compound	method	Al-H bond length within the adsorbate [Å]	longest C-C bond length within the adsorbate [Å]	longest C-H bond length within the adsorbate [Å]	Al-Cl bond length within the adsorbate [Å]
Al(CH3CH(CH2)CH3)2Cl(ads) on aluminum/ruthenium-terminated RuAl(110)	rev-vdW-DF2	2.02	1.54	1.15	2.25